Simulation summary

Compound	System	Theory	Remark	Isotropic ¹¹⁵In hyperfine coupling [MHz]	Principal ¹¹⁵In hyperfine value (smallest in size) [MHz]	Principal ¹¹⁵In hyperfine value (middle in size) [MHz]	Principal ¹¹⁵In hyperfine value (largest in size) [MHz]
low-density a-InGaZnO₄ model with ρ = 5.53 g·cm⁻³	In atom (neighbours O at 2.14, 2.15, 2.18, 2.25 and 2.31 Å; nearest metal Ga at 3.13 Å; 2.06 Å from the defect) at an O vacancy with one H 2.1 Å away (charge 0; as H on metal; the missing O was bonded to 2 In and 1 Zn; the metals nearest to the vacant site are In at 2.1 Å, In at 2.1 Å, Zn at 2.4 Å, Zn at 3.6 Å and Zn at 3.6 Å)	HSE06 on r2SCAN geometries	not checked against measurements; a learned potential made the glass; the structure isn't a minimum in HSE06; it may ionize in a larger cell; this method's Ga and In couplings were 30 to 70% too small in two measured radicals; the isotropic part lacks core polarization; this form is never the stable one in HSE06	1444	1406	1408	1517